DFT results

r2SCAN with spin–orbit coupling run on monoclinic As2Ba2Mg2O (space group C2/m, no. 12), holes finished: peak thermoelectric power factor per relaxation time at 300 K = 15 ×10¹⁰ W/(m K² s), peak thermoelectric power factor per relaxation time at 600 K = 28 ×10¹⁰ W/(m K² s), peak thermoelectric power factor per relaxation time at 900 K = 40 ×10¹⁰ W/(m K² s)
DFT (r2SCAN) run on trigonal AsGaO6Sn (space group P-31c, no. 163), evaluated at temperature T = 300 K finished: percentage ratio of third-order to harmonic forces under classical thermal sampling = 12, 4ph percentage of the scattering rate of heat-carrying modes = 2, percentage contribution of tunneling to thermal conductivity = 2